Relaxed structures from a DFT study of these cases:
- bis(cyclopentadienyl)ruthenium adsorbed on hydroxylated monoclinic HfO2(-111), with 2.3 terminal OH and 2.3 bridging OH per nm²
- the reaction O-H* + RuCp2 → O-Ru(C5H5)* + CpH (RuCp2 = bis(cyclopentadienyl)ruthenium) on hydroxylated monoclinic HfO2(-111), with 2.3 terminal OH and 2.3 bridging OH per nm²
- the reaction RuCp2 → Ru(C5H5)* + C5H5* (RuCp2 = bis(cyclopentadienyl)ruthenium) on hydroxylated monoclinic HfO2(-111), with 2.3 terminal OH and 2.3 bridging OH per nm²

They can include metastable forms and reference structures, such as a clean host or a free molecule. Learned potentials proposed many of the starting structures, and made any amorphous part.

A slab (H12Hf36O78), relaxed in r2SCAN+rVV10 with the first 45 atoms held:
126
Lattice="11.8704 0 0 -4.9449 11.0328 0 0 0 32.5" pbc="T T F"
H 5.751 0.775 6.004
H 0.148 4.439 6
H 6.411 8.122 6.001
O 6.536 0.742 6.556
O 0.933 4.409 6.553
O 7.196 8.091 6.554
H 7.313 2.317 6.789
H 1.708 5.995 6.787
H -3.897 9.674 6.787
O 7.827 3.063 7.194
O 2.221 6.74 7.193
O -3.384 10.418 7.194
O 10.59 0.437 7.717
O 4.985 4.115 7.717
O -0.62 7.793 7.717
O 4.18 0.523 7.891
O -1.425 4.201 7.891
O 4.84 7.878 7.891
O 1.743 1.992 8.309
Hf 9.5 2.307 8.263
O 8.008 5.67 8.308
Hf 3.895 5.984 8.263
O 2.403 9.348 8.307
Hf -1.71 9.662 8.263
Hf 6.26 0.164 8.485
O 8.253 0.694 8.528
Hf 3.756 2.563 8.468
Hf 0.655 3.841 8.484
O 2.648 4.372 8.528
Hf -1.849 6.241 8.467
Hf 6.92 7.519 8.484
O -2.957 8.05 8.527
Hf 4.416 9.918 8.467
Hf 0.508 0.409 8.787
Hf 6.774 4.087 8.787
Hf 1.168 7.764 8.787
O 5.817 2.116 9.188
O 0.213 5.793 9.187
O 6.478 9.47 9.187
O -0.556 2.245 9.378
O 5.71 5.923 9.378
O 0.104 9.6 9.378
O 8.502 3.201 9.728
O 2.897 6.879 9.728
O -2.708 10.556 9.728
O 3.711 2.779 10.443
O -1.897 6.463 10.427
O 4.353 10.13 10.435
O 6.626 0.169 10.804
O 1.017 3.818 10.8
O 7.272 7.516 10.773
O 0.202 0.308 10.946
O 6.467 3.968 10.95
O 0.866 7.657 10.937
Hf 5.495 1.98 11.299
Hf -0.108 5.652 11.29
Hf 6.152 9.332 11.283
Hf 5.997 5.962 11.537
Hf 0.393 9.642 11.542
O 4.22 0.415 11.569
Hf -0.283 2.286 11.597
O -1.384 4.093 11.559
O 4.877 7.761 11.591
O 9.611 1.68 11.691
Hf 8.521 3.515 11.738
O 4.027 5.336 11.71
O -1.569 9.049 11.704
Hf 2.906 7.156 11.754
Hf -2.703 10.864 11.757
Hf 8.362 0.113 12.01
Hf 2.748 3.779 12.005
Hf -2.845 7.491 11.965
O 8.035 5.504 12.314
O 1.757 1.797 12.376
O 2.423 9.132 12.353
O 1.623 5.621 12.512
O -3.974 9.318 12.491
O 7.241 1.963 12.577
O -1.05 6.672 12.835
O 5.189 10.319 12.837
O 4.534 2.902 12.894
O -0.291 2.586 13.621
O 6 6.254 13.558
O 0.429 10.023 13.572
O 8.871 3.6 13.838
O 3.193 7.185 13.923
O -2.382 10.886 13.922
O 2.427 3.669 14.102
O -3.155 7.373 14.054
O 3.041 10.986 14.116
Hf 1.428 1.702 14.523
Hf 7.761 5.4 14.463
Hf 2.162 9.036 14.489
Hf 7.691 2.024 14.752
Hf 4.514 3.223 14.841
O 6.506 3.821 14.83
O -0.041 5.069 14.822
Hf 1.956 5.588 14.825
Hf -1.102 6.899 14.793
O 6.289 8.709 14.751
Hf -3.6 9.292 14.81
Hf 5.167 10.507 14.791
O 0.257 0.073 15.001
Hf 5.013 7.124 15.041
O 0.906 7.459 15.01
O 5.744 1.437 15.141
Hf -0.584 10.854 15.052
O 9.711 1.436 15.159
Hf -1.375 3.47 15.194
O 4.073 5.228 15.423
O -1.515 8.966 15.435
O 3.273 1.665 15.546
O -2.357 5.444 15.57
O 3.929 8.968 15.576
O 0.39 2.698 16.142
O 6.696 6.356 16.098
O 1.029 9.94 16.146
O 8.622 3.062 16.441
H 7.215 7.107 16.492
H 0.904 3.435 16.553
O -3.875 8.657 16.726
H 0.749 9.192 16.685
O 1.725 5.043 16.769
H 8.189 3.81 16.866
H 2.536 4.992 17.281
H -3.086 8.619 17.271

A slab (C10H22Hf36O78Ru), relaxed in r2SCAN+rVV10 with the first 45 atoms held:
147
Lattice="11.8704 0 0 -4.9449 11.0328 0 0 0 32.5" pbc="T T F"
H 5.751 0.775 6.004
H 0.148 4.439 6
H 6.411 8.122 6.001
O 6.536 0.742 6.556
O 0.933 4.409 6.553
O 7.196 8.091 6.554
H 7.313 2.317 6.789
H 1.708 5.995 6.787
H -3.897 9.674 6.787
O 7.827 3.063 7.194
O 2.221 6.74 7.193
O -3.384 10.418 7.194
O 10.59 0.437 7.717
O 4.985 4.115 7.717
O -0.62 7.793 7.717
O 4.18 0.523 7.891
O -1.425 4.201 7.891
O 4.84 7.878 7.891
O 1.743 1.992 8.309
Hf 9.5 2.307 8.263
O 8.008 5.67 8.308
Hf 3.895 5.984 8.263
O 2.403 9.348 8.307
Hf -1.71 9.662 8.263
Hf 6.26 0.164 8.485
O 8.253 0.694 8.528
Hf 3.756 2.563 8.468
Hf 0.655 3.841 8.484
O 2.648 4.372 8.528
Hf -1.849 6.241 8.467
Hf 6.92 7.519 8.484
O -2.957 8.05 8.527
Hf 4.416 9.918 8.467
Hf 0.508 0.409 8.787
Hf 6.774 4.087 8.787
Hf 1.168 7.764 8.787
O 5.817 2.116 9.188
O 0.213 5.793 9.187
O 6.478 9.47 9.187
O -0.556 2.245 9.378
O 5.71 5.923 9.378
O 0.104 9.6 9.378
O 8.502 3.201 9.728
O 2.897 6.879 9.728
O -2.708 10.556 9.728
O 3.705 2.786 10.43
O -1.91 6.464 10.442
O 4.374 10.125 10.438
O 6.619 0.149 10.783
O 1.005 3.828 10.786
O 7.288 7.512 10.808
O 6.473 3.989 10.938
O 0.86 7.658 10.942
O 0.209 0.288 10.951
Hf 5.492 1.982 11.289
Hf -0.144 5.674 11.337
Hf 6.164 9.322 11.298
Hf -0.26 2.283 11.54
Hf 0.387 9.641 11.536
O 4.213 0.423 11.57
O -1.388 4.08 11.598
Hf 6.003 5.973 11.552
O 4.878 7.77 11.594
O 9.635 1.664 11.688
Hf 8.513 3.484 11.741
O 4.029 5.365 11.691
Hf 2.9 7.168 11.743
O -1.588 9.046 11.699
Hf -2.698 10.856 11.749
Hf 8.365 0.114 11.982
Hf 2.752 3.804 11.972
Hf -2.802 7.455 12.044
O 1.775 1.807 12.34
O 2.425 9.152 12.341
O 8.042 5.468 12.355
O 7.229 1.955 12.487
O 1.627 5.622 12.499
O -3.976 9.293 12.565
O 4.555 3.009 12.843
O -1.084 6.642 12.908
O 5.217 10.285 12.889
O -0.266 2.562 13.567
O 6.029 6.311 13.592
O 0.383 9.981 13.551
O 8.802 3.493 13.89
O 3.19 7.17 13.897
O -2.383 10.933 13.904
O 8.037 0.031 14.062
O 2.444 3.676 14.076
O -3.184 7.331 14.179
Hf 1.474 1.702 14.496
Hf 7.782 5.351 14.461
Hf 2.088 9.053 14.458
O 5.606 1.439 14.753
Hf 7.596 1.943 14.795
Hf 4.499 3.224 14.801
O -0.01 5.066 14.791
Hf 1.947 5.604 14.786
Hf -3.548 9.325 14.774
Hf 5.145 10.593 14.838
O 0.245 0.106 14.919
O 0.904 7.46 14.926
Hf -1.257 3.464 15.043
O 6.515 3.814 15.027
Hf 4.916 7.125 15.041
Hf -1.129 6.904 15.059
O 6.287 8.748 15.104
Hf -0.589 10.866 15.051
O -1.534 8.989 15.334
O 9.67 1.565 15.434
O 3.864 9.044 15.435
O 4.087 5.265 15.45
O 3.271 1.69 15.574
O 9.492 5.225 15.567
O 0.422 2.697 16.1
O 6.759 6.364 16.144
O 1.115 10.113 16.054
H 0.95 3.437 16.502
H 1.627 10.847 16.48
O 7.318 1.39 16.744
O 1.764 4.96 16.709
H 6.535 5.667 16.771
O -3.725 9.028 16.791
H 2.574 4.905 17.222
H 8.113 1.401 17.284
H -0.368 5.734 17.29
Ru 6.278 8.279 17.265
H -2.984 8.699 17.353
C -0.735 6.739 17.482
H 1.181 7.884 17.576
H 3.422 7.539 17.759
H 4.112 10.146 17.795
C 0.154 7.786 17.891
H 9.01 6.359 18.1
C -1.987 6.996 18.144
C 4.335 7.951 18.166
C 4.693 9.34 18.22
C -0.535 8.678 18.687
C 5.35 7.236 18.875
C -1.86 8.184 18.86
H 5.391 6.162 18.995
C 5.903 9.473 18.967
H -0.146 9.599 19.101
H 6.426 10.397 19.162
C 6.313 8.158 19.384
H -2.624 8.657 19.464
H 7.187 7.902 19.961

A slab (C5H16Hf36O78Ru), relaxed in r2SCAN+rVV10 with the first 45 atoms held:
136
Lattice="11.8704 0 0 -4.9449 11.0328 0 0 0 32.5" pbc="T T F"
H 5.751 0.775 6.004
H 0.148 4.439 6
H 6.411 8.122 6.001
O 6.536 0.742 6.556
O 0.933 4.409 6.553
O 7.196 8.091 6.554
H 7.313 2.317 6.789
H 1.708 5.995 6.787
H -3.897 9.674 6.787
O 7.827 3.063 7.194
O 2.221 6.74 7.193
O -3.384 10.418 7.194
O 10.59 0.437 7.717
O 4.985 4.115 7.717
O -0.62 7.793 7.717
O 4.18 0.523 7.891
O -1.425 4.201 7.891
O 4.84 7.878 7.891
O 1.743 1.992 8.309
Hf 9.5 2.307 8.263
O 8.008 5.67 8.308
Hf 3.895 5.984 8.263
O 2.403 9.348 8.307
Hf -1.71 9.662 8.263
Hf 6.26 0.164 8.485
O 8.253 0.694 8.528
Hf 3.756 2.563 8.468
Hf 0.655 3.841 8.484
O 2.648 4.372 8.528
Hf -1.849 6.241 8.467
Hf 6.92 7.519 8.484
O -2.957 8.05 8.527
Hf 4.416 9.918 8.467
Hf 0.508 0.409 8.787
Hf 6.774 4.087 8.787
Hf 1.168 7.764 8.787
O 5.817 2.116 9.188
O 0.213 5.793 9.187
O 6.478 9.47 9.187
O -0.556 2.245 9.378
O 5.71 5.923 9.378
O 0.104 9.6 9.378
O 8.502 3.201 9.728
O 2.897 6.879 9.728
O -2.708 10.556 9.728
O 3.707 2.783 10.425
O -1.911 6.453 10.434
O 4.373 10.137 10.442
O 6.624 0.14 10.799
O 1.006 3.84 10.773
O 7.287 7.526 10.805
O 0.199 0.29 10.948
O 6.471 3.978 10.94
O 0.864 7.664 10.946
Hf 5.499 1.972 11.287
Hf -0.113 5.656 11.281
Hf 6.156 9.336 11.298
Hf -0.271 2.284 11.537
Hf 5.998 5.967 11.547
O 4.222 0.414 11.555
O -1.39 4.085 11.588
O 4.88 7.771 11.559
Hf 0.378 9.642 11.599
O 9.632 1.659 11.713
O 4.037 5.37 11.71
O -1.598 9.036 11.695
Hf -2.689 10.87 11.737
Hf 8.51 3.482 11.758
Hf 2.907 7.19 11.758
Hf 8.354 0.101 12.005
Hf 2.758 3.811 11.96
Hf -2.849 7.469 12.01
O 1.766 1.823 12.309
O 8.027 5.458 12.355
O 2.418 9.155 12.376
O 7.228 1.941 12.514
O 1.632 5.644 12.493
O -3.969 9.324 12.578
O 4.543 2.976 12.829
O -1.074 6.641 12.834
O 5.193 10.254 12.894
O -0.265 2.582 13.558
O 6.031 6.361 13.572
O 0.373 9.946 13.626
O -2.332 10.961 13.84
O 8.81 3.508 13.923
O 3.231 7.224 13.923
O 2.436 3.688 14.043
O -3.216 7.319 14.109
O 3.089 11.025 14.108
Hf 1.498 1.728 14.46
Hf 7.751 5.37 14.499
Hf 2.099 9.056 14.522
O 0.244 0.151 14.826
Hf 7.564 1.917 14.816
Hf 4.502 3.227 14.78
O 0.022 5.036 14.757
Hf 2.008 5.621 14.783
Hf -1.1 6.833 14.789
Hf -3.516 9.384 14.751
Hf 5.18 10.577 14.841
O 5.57 1.391 14.853
O 6.504 3.774 14.932
Hf -1.253 3.452 15.04
O 0.918 7.434 14.993
Hf 5.038 7.166 15.087
O -1.497 8.794 15.173
O 6.407 8.811 15.156
Hf -0.712 10.827 15.197
O 9.681 1.55 15.431
O 4.074 5.272 15.38
O 3.247 1.775 15.58
O -2.337 5.298 15.582
O 3.939 9.02 15.56
O 0.435 2.684 16.103
O 6.671 6.271 16.11
O 1.055 10.05 16.155
O -2.592 10.423 16.446
H 0.956 3.437 16.486
H 1.569 10.784 16.56
O 1.75 5.01 16.723
O 7.365 1.425 16.795
H 1.916 0.147 16.854
H 8.23 1.327 17.205
H 2.581 4.957 17.201
H 4.271 3.61 17.856
Ru 6.341 5.577 17.859
C 4.918 4.184 18.506
H 6.722 2.883 18.635
H 3.746 6.065 18.91
C 6.211 3.777 18.965
C 4.636 5.473 19.071
C 6.713 4.797 19.828
C 5.753 5.844 19.89
H 7.686 4.809 20.292
H 5.867 6.778 20.42

A slab (C5H16Hf36O78Ru), relaxed in r2SCAN+rVV10 with the first 45 atoms held:
136
Lattice="11.8704 0 0 -4.9449 11.0328 0 0 0 32.5" pbc="T T F"
H 5.751 0.775 6.004
H 0.148 4.439 6
H 6.411 8.122 6.001
O 6.536 0.742 6.556
O 0.933 4.409 6.553
O 7.196 8.091 6.554
H 7.313 2.317 6.789
H 1.708 5.995 6.787
H -3.897 9.674 6.787
O 7.827 3.063 7.194
O 2.221 6.74 7.193
O -3.384 10.418 7.194
O 10.59 0.437 7.717
O 4.985 4.115 7.717
O -0.62 7.793 7.717
O 4.18 0.523 7.891
O -1.425 4.201 7.891
O 4.84 7.878 7.891
O 1.743 1.992 8.309
Hf 9.5 2.307 8.263
O 8.008 5.67 8.308
Hf 3.895 5.984 8.263
O 2.403 9.348 8.307
Hf -1.71 9.662 8.263
Hf 6.26 0.164 8.485
O 8.253 0.694 8.528
Hf 3.756 2.563 8.468
Hf 0.655 3.841 8.484
O 2.648 4.372 8.528
Hf -1.849 6.241 8.467
Hf 6.92 7.519 8.484
O -2.957 8.05 8.527
Hf 4.416 9.918 8.467
Hf 0.508 0.409 8.787
Hf 6.774 4.087 8.787
Hf 1.168 7.764 8.787
O 5.817 2.116 9.188
O 0.213 5.793 9.187
O 6.478 9.47 9.187
O -0.556 2.245 9.378
O 5.71 5.923 9.378
O 0.104 9.6 9.378
O 8.502 3.201 9.728
O 2.897 6.879 9.728
O -2.708 10.556 9.728
O 3.706 2.783 10.428
O -1.908 6.452 10.433
O 4.375 10.145 10.44
O 6.623 0.142 10.802
O 1.009 3.837 10.777
O 7.289 7.528 10.795
O 0.199 0.292 10.947
O 6.472 3.978 10.941
O 0.865 7.661 10.949
Hf 5.495 1.975 11.294
Hf -0.109 5.654 11.281
Hf 6.156 9.335 11.294
Hf -0.272 2.287 11.533
Hf 6.005 5.968 11.539
O 4.876 7.774 11.541
O 4.22 0.411 11.556
O -1.393 4.088 11.595
Hf 0.378 9.639 11.598
O 9.627 1.667 11.721
O 4.042 5.368 11.715
O -1.598 9.032 11.695
Hf -2.688 10.865 11.736
Hf 8.504 3.493 11.767
Hf 2.911 7.186 11.76
Hf 8.354 0.105 11.998
Hf 2.772 3.805 11.971
Hf -2.852 7.461 12.006
O 1.762 1.822 12.317
O 8.029 5.466 12.356
O 2.425 9.153 12.375
O 7.22 1.946 12.527
O 1.636 5.633 12.496
O -3.972 9.319 12.572
O 4.552 2.967 12.84
O -1.074 6.637 12.832
O 5.193 10.257 12.891
O 6.051 6.412 13.538
O -0.274 2.592 13.555
O 0.376 9.938 13.622
O -2.337 10.947 13.837
O 3.228 7.211 13.933
O 8.757 3.514 13.952
O 8.035 0 14.096
O 2.449 3.682 14.069
O -3.209 7.329 14.114
Hf 1.475 1.72 14.454
Hf 7.735 5.426 14.547
Hf 2.106 9.051 14.52
Hf -3.508 9.386 14.745
O 0.241 0.16 14.83
Hf 7.562 1.902 14.817
Hf 4.445 3.145 14.83
O 0.038 5.038 14.76
Hf 2.006 5.628 14.785
Hf -1.092 6.833 14.785
Hf 5.175 10.597 14.833
O 5.566 1.373 14.863
Hf -1.267 3.464 15.032
O 0.92 7.43 14.992
O 6.467 3.803 15.072
Hf 5.093 7.222 15.069
O 6.415 8.845 15.143
O -1.485 8.789 15.164
Hf -0.714 10.791 15.202
O 9.687 1.568 15.419
O 4.169 5.267 15.36
O 3.207 1.709 15.594
O -2.324 5.311 15.579
O 3.943 9.047 15.553
O 0.419 2.696 16.101
O 6.609 6.269 16.057
O 1.052 10.023 16.149
H 0.951 3.436 16.484
O -2.599 10.382 16.454
H 1.592 10.754 16.541
O 7.414 1.247 16.745
O 1.824 5.031 16.713
H 1.915 0.111 16.858
Ru 5.571 4.668 16.937
H 8.268 1.166 17.179
H 2.668 4.99 17.174
H 5.606 1.965 17.94
C 5.518 2.989 18.265
H 3.319 3.348 18.266
C 4.316 3.736 18.419
H 7.671 3.558 18.6
C 6.629 3.838 18.602
C 4.668 5.07 18.839
C 6.092 5.11 18.953
H 3.986 5.874 19.072
H 6.673 5.994 19.176

A slab (C5H16Hf36O78Ru), relaxed in r2SCAN+rVV10 with the first 45 atoms held:
136
Lattice="11.8704 0 0 -4.9449 11.0328 0 0 0 32.5" pbc="T T F"
H 5.751 0.775 6.004
H 0.148 4.439 6
H 6.411 8.122 6.001
O 6.536 0.742 6.556
O 0.933 4.409 6.553
O 7.196 8.091 6.554
H 7.313 2.317 6.789
H 1.708 5.995 6.787
H -3.897 9.674 6.787
O 7.827 3.063 7.194
O 2.221 6.74 7.193
O -3.384 10.418 7.194
O 10.59 0.437 7.717
O 4.985 4.115 7.717
O -0.62 7.793 7.717
O 4.18 0.523 7.891
O -1.425 4.201 7.891
O 4.84 7.878 7.891
O 1.743 1.992 8.309
Hf 9.5 2.307 8.263
O 8.008 5.67 8.308
Hf 3.895 5.984 8.263
O 2.403 9.348 8.307
Hf -1.71 9.662 8.263
Hf 6.26 0.164 8.485
O 8.253 0.694 8.528
Hf 3.756 2.563 8.468
Hf 0.655 3.841 8.484
O 2.648 4.372 8.528
Hf -1.849 6.241 8.467
Hf 6.92 7.519 8.484
O -2.957 8.05 8.527
Hf 4.416 9.918 8.467
Hf 0.508 0.409 8.787
Hf 6.774 4.087 8.787
Hf 1.168 7.764 8.787
O 5.817 2.116 9.188
O 0.213 5.793 9.187
O 6.478 9.47 9.187
O -0.556 2.245 9.378
O 5.71 5.923 9.378
O 0.104 9.6 9.378
O 8.502 3.201 9.728
O 2.897 6.879 9.728
O -2.708 10.556 9.728
O 3.698 2.766 10.434
O -1.906 6.451 10.44
O 4.357 10.117 10.433
O 6.612 0.146 10.783
O 1.007 3.83 10.789
O 7.278 7.496 10.793
O 0.205 0.3 10.938
O 6.473 3.98 10.938
O 0.866 7.655 10.941
Hf 5.491 1.977 11.294
Hf -0.124 5.663 11.309
Hf 6.156 9.327 11.293
Hf -0.266 2.277 11.54
Hf 6.001 5.957 11.547
O 4.226 0.415 11.621
O -1.382 4.089 11.613
O 4.885 7.768 11.618
Hf 0.392 9.632 11.552
O 9.626 1.679 11.674
Hf 8.512 3.494 11.749
O 4.019 5.362 11.675
Hf 2.907 7.173 11.75
O -1.578 9.036 11.69
Hf -2.698 10.847 11.752
Hf 8.361 0.117 11.979
Hf 2.755 3.798 11.98
Hf -2.835 7.468 12.015
O 1.773 1.795 12.351
O 8.036 5.469 12.365
O 2.427 9.149 12.361
O 7.233 1.947 12.499
O 1.631 5.631 12.514
O -3.969 9.303 12.487
O 4.555 3.015 12.843
O 5.205 10.359 12.841
O -1.058 6.665 12.876
O -0.271 2.541 13.571
O 5.985 6.212 13.582
O 0.381 9.902 13.585
O 8.801 3.503 13.904
O 3.204 7.205 13.921
O -2.404 10.895 13.932
O 2.43 3.662 14.078
O -3.171 7.328 14.12
O 3.085 11.019 14.082
Hf 1.475 1.684 14.505
Hf 7.743 5.356 14.507
Hf 2.121 9.036 14.512
O 5.602 1.411 14.727
O 6.235 8.753 14.728
Hf 7.594 1.934 14.793
Hf 4.498 3.229 14.804
O 0.005 5.055 14.789
Hf 1.999 5.604 14.796
Hf -3.655 9.305 14.811
Hf 5.138 10.568 14.802
Hf -1.101 6.834 14.893
O 0.217 0.113 14.975
Hf -1.263 3.439 15.039
O 6.512 3.781 15.013
Hf 5.006 7.151 15.036
O 0.917 7.441 15.024
Hf -0.585 10.87 15.04
O 9.657 1.567 15.417
O 4.067 5.253 15.408
O -1.515 8.955 15.381
O 3.274 1.688 15.575
O -2.352 5.255 15.572
O 3.912 9.021 15.581
O 0.421 2.695 16.103
O 6.7 6.415 16.109
O 1.088 10.095 16.098
H 0.947 3.439 16.498
H 7.225 7.144 16.514
H 1.608 10.848 16.492
O 7.299 1.347 16.727
O 1.747 4.978 16.728
O -3.73 8.827 16.708
H 8.091 1.302 17.269
H 2.549 4.931 17.255
Ru -1.951 8.276 17.325
H -0.151 5.913 17.389
C -0.658 6.681 17.962
H 0.885 8.294 18.022
C -0.062 7.907 18.362
H 9.21 5.774 18.454
C -1.961 6.586 18.586
C -1.003 8.585 19.193
C -2.163 7.752 19.376
H -0.869 9.575 19.605
H -3.038 7.988 19.961

A slab (C10H22Hf36O78Ru), relaxed in r2SCAN+rVV10 with the first 45 atoms held:
147
Lattice="11.8704 0 0 -4.9449 11.0328 0 0 0 32.5" pbc="T T F"
H 5.751 0.775 6.004
H 0.148 4.439 6
H 6.411 8.122 6.001
O 6.536 0.742 6.556
O 0.933 4.409 6.553
O 7.196 8.091 6.554
H 7.313 2.317 6.789
H 1.708 5.995 6.787
H -3.897 9.674 6.787
O 7.827 3.063 7.194
O 2.221 6.74 7.193
O -3.384 10.418 7.194
O 10.59 0.437 7.717
O 4.985 4.115 7.717
O -0.62 7.793 7.717
O 4.18 0.523 7.891
O -1.425 4.201 7.891
O 4.84 7.878 7.891
O 1.743 1.992 8.309
Hf 9.5 2.307 8.263
O 8.008 5.67 8.308
Hf 3.895 5.984 8.263
O 2.403 9.348 8.307
Hf -1.71 9.662 8.263
Hf 6.26 0.164 8.485
O 8.253 0.694 8.528
Hf 3.756 2.563 8.468
Hf 0.655 3.841 8.484
O 2.648 4.372 8.528
Hf -1.849 6.241 8.467
Hf 6.92 7.519 8.484
O -2.957 8.05 8.527
Hf 4.416 9.918 8.467
Hf 0.508 0.409 8.787
Hf 6.774 4.087 8.787
Hf 1.168 7.764 8.787
O 5.817 2.115 9.188
O 0.213 5.793 9.187
O 6.478 9.47 9.187
O -0.555 2.245 9.378
O 5.71 5.923 9.378
O 0.105 9.6 9.378
O 8.502 3.201 9.729
O 2.897 6.879 9.728
O -2.708 10.556 9.728
O 3.697 2.762 10.429
O -1.905 6.457 10.444
O 4.363 10.118 10.43
O 6.607 0.144 10.786
O 1.005 3.828 10.785
O 7.288 7.509 10.803
O 0.208 0.295 10.941
O 6.475 3.982 10.938
O 0.859 7.658 10.946
Hf 5.492 1.973 11.289
Hf -0.12 5.662 11.308
Hf 6.157 9.331 11.29
Hf -0.267 2.278 11.543
Hf 6.001 5.959 11.541
O 4.222 0.412 11.61
O -1.383 4.087 11.606
O 4.887 7.771 11.603
Hf 0.382 9.635 11.592
O 9.627 1.675 11.671
O 4.025 5.364 11.672
Hf 2.903 7.179 11.745
O -1.592 9.031 11.698
Hf -2.689 10.855 11.75
Hf 8.514 3.486 11.751
Hf 8.355 0.119 11.97
Hf 2.757 3.804 11.967
Hf -2.832 7.457 12.021
O 1.773 1.793 12.348
O 2.425 9.159 12.344
O 8.045 5.466 12.365
O 7.226 1.944 12.496
O 1.633 5.635 12.495
O -3.971 9.314 12.535
O 4.556 3.008 12.83
O 5.206 10.346 12.833
O -1.067 6.646 12.893
O -0.275 2.549 13.571
O 6.006 6.237 13.57
O 0.346 9.879 13.625
O 8.8 3.479 13.901
O 3.219 7.203 13.899
O -2.375 10.898 13.942
O 2.427 3.678 14.048
O -3.17 7.339 14.147
O 3.094 11.025 14.065
Hf 1.481 1.702 14.499
Hf 7.742 5.332 14.492
Hf 2.111 9.039 14.482
Hf -3.606 9.338 14.744
O 5.588 1.404 14.793
Hf 7.582 1.917 14.804
Hf 4.499 3.237 14.784
O 0.008 5.044 14.785
Hf 1.999 5.603 14.788
O 6.276 8.764 14.778
Hf 5.141 10.571 14.786
Hf -1.104 6.817 14.9
O 0.229 0.12 14.953
O 6.514 3.774 14.989
Hf 5.004 7.162 15.015
O 0.918 7.431 14.958
Hf -1.263 3.436 15.053
Hf -0.623 10.86 15.193
O 9.665 1.552 15.424
O 4.082 5.264 15.383
O 3.255 1.752 15.546
O 9.508 5.242 15.536
O -1.555 8.895 15.458
O 3.933 9.019 15.554
O 0.433 2.696 16.109
O 6.671 6.361 16.11
O 1.193 10.061 16.061
H 0.948 3.456 16.495
H 1.708 10.793 16.485
H 7.186 7.01 16.612
O 1.788 4.966 16.71
O 7.324 1.359 16.752
O -3.859 9.114 16.801
H -2.644 7.292 16.877
H 0.179 7.26 17.06
H 2.613 4.904 17.198
H 7.358 9.686 17.209
H 8.122 1.358 17.287
H 4.906 0.958 17.376
Ru -1.878 9.594 17.524
C -0.618 6.905 17.705
C -1.997 7.393 17.745
C 4.28 0.295 17.969
H 2.304 1.357 18.014
C 2.931 0.555 18.373
H 0.811 9.755 18.614
C -0.171 10.188 18.696
C -0.391 6.175 18.85
C -2.575 6.814 18.944
H 0.563 5.765 19.149
H 8.251 6.892 19.216
C -2.359 10.592 19.351
C -1.226 9.75 19.549
C -1.604 6.113 19.611
H -3.315 10.487 19.841
H -1.205 8.862 20.163
H -1.723 5.596 20.555
